## ordered In0.25Ga0.5Al0.25Sb (space group Cm), +1% uniaxial strain along [100]
GGA-PBE results
cell parameter a: 14.97 Å
unit-cell parameter b: 4.465 Å
lattice constant c: 7.737 Å
crystal density: 5.013 g cm⁻³
mean NN distance: 2.717 Å
d_min(Al–first shell): 2.705 Å

## ordered Cd0.5Zn0.5O (space group P3m1), -3% uniaxial strain along [0001], other dimensions held
GGA-PBEsol results
min. optical phonon freq. at Γ (imag. as negative): 22.85 cm-1

## ZrY2N2S2 (space group P-6m2)
revPBE results
hole conductivity effective mass (directional harmonic mean): 0.270 m0

## TaGaBa2N4 (space group P4mm)
MACE-MPA-0+D3(BJ) (machine-learned potential) results
remark: without LO-TO splitting
top zone-centre optical mode: 729 cm-1